Calculated properties

Within vdW-DF-C09, CoPtAgAl in P4mm, no. 99 (remark: doubtful: it includes the strain energy of another functional's geometry) is found to have a ΔE$_f$ of -0.14 eV/atom.
In$_7$AlN$_8$ in P$\bar{4}$2m, no. 111 was studied in GGA-PBE, where its average volume per atom equals 15.3 Å^3/atom.
MoAl3 in I4/mmm (+0.8% uniaxial strain along [110]) was studied in GGA-PBEsol, where its mean strain normal to the load axis equals -0.133 %.
HfZrCN in R3m, no. 160 was studied in GGA-PBEsol, where its ΔE$_f$ equals -1.53 eV/atom.
Within LAK, Ir$_6$GeAs in R$\bar{3}$m, no. 166 is found to have a N(E) within ~0.2 eV of E$_F$ of 0.682 states/eV per atom.
Be$_3$ZnO$_4$ in Amm2, no. 38 (under uniaxial strain of +2.25% in the [010] direction, other dimensions fixed) was studied in GGA-PBE, where its hole effective mass m$_h$* harmonically averaged over directions equals 1.317 m_0, its E(ε) − E(0) equals 3.341 meV atom⁻¹ and its uniaxial stress σ (positive in tension) equals 5.819 GPa.
potassium tantalate in Pm$\bar{3}$m, no. 221 (+2% (001) biaxial strain) was studied in PBE0, where its calculated VBM–CBM gap equals 4.02 eV. As measured, unstrained KTaO3 (Pm-3m) has a band gap of 3.4 eV.
Within B3LYP, Ge2ZrSnO6 in R3m (+2% biaxial strain in the (10-10) plane) is found to have a calculated direct gap E$_g$,dir of 4.375 eV.
An ultrathin sheet of HfVS$_4$ (uniaxial strain ε$_{yy}$ = +0.8%, y in-plane and ⊥ shortest lattice vector) was studied in GGA-PBE, where its N(E) within ~0.2 eV of E$_F$ equals 0.486 states/eV per atom, its spin polarisation in the vicinity of the Fermi level equals 95.86 %, its largest local spin magnetic moment μ$_{spin}$ equals 1.038 Bohr magnetons, its E(ε) − E(0) equals 0.397 meV atom⁻¹ and its 2D uniaxial stress σ (positive in tension) equals 0.561 N/m.
RuVO$_4$ in Cmmm, no. 65 (+1% (001) biaxial strain) was studied in revPBE, where its N(E) within ~0.2 eV of E$_F$ equals 0.545 states/eV per atom.
Within MACE-MPA-0 (machine-learned potential), RuCo$_3$Cu$_2$ in Pmmm, no. 47 (remark: without LO-TO splitting) is found to have a highest-frequency Γ mode without LO–TO splitting of 242 cm^-1.
rutile germanium dioxide (under uniaxial strain of +1.5% in the [001] direction, other dimensions fixed) was studied in HSE06@PBE, where its calculated direct gap E$_g$,dir equals 3.125 eV. In experiments on unstrained GeO2 (rutile, P42/mnm), the band gap is 4.68 eV.